Calculated properties

crystal; symmetry; system; functional; remark; result
Na2Sn(OH)6 (sodium stannate trihydrate); R-3; scheme: MBD-FI, parts: layers; HSE06+TS (on r2SCAN+rVV10's structures); unreliable with an alkali metal; E_exf (HSE06+TS) 45.7 meV/Å²
La2Au17; R-3m; (10-10) surface; DFT-r2SCAN; perhaps lowered by a distortion; surface energy per unit area 0.85 J/m2
half-Heusler TaRuSb; -; -; r2SCAN+rVV10; -; "density ρ 11.61 g/cc; energy above the convex hull of competing phases -118 meV atom⁻¹; E_coh 6.40 eV/atom"
La3Rh7As4; C2/m; (100) slab; DFT-r2SCAN; -; surface energy per unit area 1.15 J/m2
SrNi3Sb2; C2/m; (100) slab, slab: large; learned potential, on a structure that it relaxed and DFT didn't; -; machine-learning force field (MLFF) adsorption energy ΔE_ads of C at a geometry relaxed only with the MLFF 1.35 eV
Sc4HfSiN4; R-3m; -; DFT-r2SCAN; -; theoretical band gap Eg 0.00 eV
ZrPd6Zn; P4/mmm; -; DFT-r2SCAN; -; "density ρ 10.77 g/cc; energy above the convex hull of competing phases 10 meV atom⁻¹; E_coh 4.59 eV/atom; total DOS at the Fermi energy 0.52 per eV per atom"
Co2NbSi; Fm-3m; -; DFT-r2SCAN; -; "density ρ 7.90 g/cc; energy above the convex hull of competing phases 153 meV atom⁻¹; E_coh 5.50 eV/atom; total DOS at the Fermi energy 0.30 per eV per atom"